DFT results

Crystal & System & Theory & Remark & Core-level N 1s binding energy (from the vacuum level of the adsorbate-free surface, calibrated to one measured line) [eV] \\
\hline
hydroxylated (-111) surface of monoclinic HfO2 with 2.3 terminal and 2.3 bridging OH groups per nm² & N atom (in C9H17HfN2O3; bonded to 2 C and Hf, and to Hf of the surface; one of 2 alike) of the adsorbed product of the step O-Hf(C5H5)(NMe2)2* + O3 → O-Hf(C5H5)(NMe2)(NMeCH2-OOOH)* (earlier: HfCp(NMe2)3 binds at O-H and loses NMe2 as HNMe2), adsorption density 0.76 nm⁻² & r²SCAN ΔSCF on r²SCAN+rVV10 geometries & its lab check passed, but had no case like this; the product may have lower forms & 403.18 \\